Computed values

compound & symmetry & case & method & mean nearest-neighbour distance [Å] & film thickness (nucleus to nucleus) [Å] & minimum distance between any two atoms [Å] \\
\hline
Bi$_{3}$Ga$_{2}$In (100) surface & No. 119 & d$_{slab}$ = 4.6 Å & PBE & 2.790 & 3.188 & 2.753 \\